Calculated properties

Within LDA on PBEsol geometries, randomly placed Cu atoms on Si sites in NiSi2 (Fm-3m) (5.8 per 100 lattice sites, or 9% of the Si sites) is found to have a density of states at the Fermi level of 0.22 states/(eV atom).